At the DFT-LDA level, a (001)-oriented orthorhombic TaW2 surface (Fmmm) (20.2-Å-thick slab) shows a density of states within about 0.2 eV of the Fermi level of 0.546 states/eV per atom.